Computed values

With rev-vdW-DF2, we obtain for TiZn16 in No. 63 a shortest Ti-Zn distance of 2.740 Å and a shortest Zn-Zn distance of 2.504 Å.